{"compound": "α-bismuth orthoniobate", "method": "a search for hops corrected in HSE06 (with a learned potential, which alone relaxed some or all structures)", "E_m (Cu_i, lowest-barrier path, HSE06) [eV]": 0.693}
{"compound": "Ni-diopside (CaNiSi2O6)", "method": "HSE06 (on a learned potential's structures, which DFT didn't relax again where its forces were small, with any size correction from that potential's own relaxations, and in HSE06's lattice)", "E_m (Cu_i, lowest-barrier path, HSE06) [eV]": 0.296}
{"compound": "Ba3Nb4O12", "space_group": "P4/mmm", "system": "ion: Cu, by: interstitial, directions: 1", "method": "HSE06 (on a learned potential's structures, which DFT didn't relax again where its forces were small, with any size correction from that potential's own relaxations, and in HSE06's lattice)", "remark": "here with no correction for the supercell's size", "E_m (Cu_i, lowest-barrier path, HSE06) [eV]": 0.268}
{"compound": "monoclinic CaNiGe2O6", "space_group": "C2/c", "method": "HSE06 (on a learned potential's structures, which DFT didn't relax again where its forces were small, with any size correction from that potential's own relaxations, and in HSE06's lattice)", "remark": "here with no correction for the supercell's size", "E_m (Cu_i, lowest-barrier path, HSE06) [eV]": 0.64}
{"compound": "Ba4ZrTi3O12", "space_group": "I4mm", "method": "HSE06 (on a learned potential's structures, which DFT didn't relax again where its forces were small, with any size correction from that potential's own relaxations, and in HSE06's lattice)", "E_m (Cu_i, lowest-barrier path, HSE06) [eV]": 0.698}
{"compound": "cubic pyrochlore calcium pyroniobate", "method": "a search for hops corrected in HSE06 (with a learned potential, which alone relaxed some or all structures)", "E_m (Cu_i, lowest-barrier path, HSE06) [eV]": 1.827}
{"compound": "tetragonal V2SiO5", "space_group": "I41/amd", "method": "HSE06 (on a learned potential's structures, which DFT didn't relax again where its forces were small, with any size correction from that potential's own relaxations, and in HSE06's lattice)", "E_m (Cu_i, lowest-barrier path, HSE06) [eV]": 1.413}
{"compound": "monoclinic Pb2HfZrO6", "space_group": "Cm", "method": "a search for hops corrected in HSE06 (with a learned potential, which alone relaxed some or all structures)", "remark": "here with no correction for the supercell's size", "E_m (Cu_i, lowest-barrier path, HSE06) [eV]": 1.175}
{"compound": "orthorhombic lutetium vanadate", "space_group": "Cmcm", "system": "ion: Cu, by: interstitial, directions: 1", "method": "HSE06 (on a learned potential's structures, which DFT didn't relax again where its forces were small, with any size correction from that potential's own relaxations, and in HSE06's lattice)", "E_m (Cu_i, lowest-barrier path, HSE06) [eV]": 1.022}
{"compound": "orthorhombic ZnGaAlO4", "space_group": "Imma", "method": "HSE06 (on a learned potential's structures, which DFT didn't relax again where its forces were small, with any size correction from that potential's own relaxations, and in HSE06's lattice)", "E_m (Cu_i, lowest-barrier path, HSE06) [eV]": 0.441}
{"compound": "Gd2GeO5", "space_group": "P21/c", "method": "a search for hops corrected in HSE06 (with a learned potential, which alone relaxed some or all structures)", "E_m (Cu_i, lowest-barrier path, HSE06) [eV]": 0.598}
{"compound": "rhombohedral aluminium arsenite", "space_group": "R-3", "method": "a search for hops corrected in HSE06 (with a learned potential, which alone relaxed some or all structures)", "E_m (Cu_i, lowest-barrier path, HSE06) [eV]": 0.913}
{"compound": "monoclinic Ca2Sn3O8", "space_group": "C2/m", "method": "a search for hops corrected in HSE06 (with a learned potential, which alone relaxed some or all structures)", "remark": "here with no correction for the supercell's size", "E_m (Cu_i, lowest-barrier path, HSE06) [eV]": 0.564}
{"compound": "orthorhombic MgFeSiO4", "space_group": "Pnma", "system": "ion: Cu, by: interstitial, directions: 1", "method": "a search for hops corrected in HSE06 (with a learned potential, which alone relaxed some or all structures)", "E_m (Cu_i, lowest-barrier path, HSE06) [eV]": 0.76}
{"compound": "columbite-type magnesium metaniobate", "system": "ion: Cu, by: interstitial, directions: 1", "method": "HSE06 (on a learned potential's structures, which DFT didn't relax again where its forces were small, with any size correction from that potential's own relaxations, and in HSE06's lattice)", "E_m (Cu_i, lowest-barrier path, HSE06) [eV]": 0.259}
{"compound": "In4Sb2O9", "space_group": "Pbam", "method": "a search for hops corrected in HSE06 (with a learned potential, which alone relaxed some or all structures)", "remark": "here with no correction for the supercell's size", "E_m (Cu_i, lowest-barrier path, HSE06) [eV]": 0.816}